Simulation summary

When Ge1 Si1 Ta1 [C2/m] is calculated with DFT-PBEsol, the volume is 15.1 Å^3/atom.

When LaSe2 [Immm] (+0.75% biaxial strain in the (010) plane) is calculated with r2SCAN0+SOC, the volume is 30.0 Å^3/atom.